[r²SCAN] U2Pt2Sn intermetallic (P42/mnm): number of 5s electrons per tin atom in filled states = 1.3, barycentre of the filled part of the Sn 5s band referenced to the Fermi energy = -7.50 eV, number of 5p electrons per tin atom in filled states = 2.5, barycentre of the filled part of the Sn 5p band referenced to the Fermi energy = -2.81 eV
[r²SCAN] barium platinum germanide (Ba3Pt4Ge4) (Immm): number of 5p electrons per barium atom in filled states = 6.0, barycentre of the filled part of the Ba 5p band referenced to the Fermi energy = -13.41 eV, number of 5d electrons per platinum atom in filled states = 9.2, barycentre of the filled part of the Pt 5d band referenced to the Fermi energy = -3.30 eV, number of 4s electrons per germanium atom in filled states = 1.6, barycentre of the filled part of the Ge 4s band referenced to the Fermi energy = -8.71 eV
[r²SCAN+rVV10] Cs4SiS4 (P42/nmc): number of 5p electrons per cesium atom in filled states = 6.0, band center ε_5p − E_VBM of occupied Cs states = -8.08 eV, number of 3p electrons per silicon atom in filled states = 2.2, number of 3p electrons per sulfur atom in filled states = 5.1, band center ε_3p − E_VBM of occupied S states = -1.30 eV
[r²SCAN] Ag(OH)F (P212121): number of 2p electrons per fluorine atom in filled states = 5.7, band center ε_2p − E_VBM of occupied F states = -3.73 eV